Simulation summary

Task: estimate the r2SCAN+rVV10 result for a neutral Te atom on Si's site in clean Si(001)-(2×1) capped with a single atomic layer of Ge (2.36 nm² cell) (remark: this method missed its lab check; includes a rearrangement of the surface; may include the trapping of the dopant's carrier).
Answer: ΔE_seg (L9 → L3, sub-dimer-row site), <0 favourable -0.99 eV and fourth-layer segregation energy under a dimer row, referenced to the ninth layer, negative if favourable -1.16 eV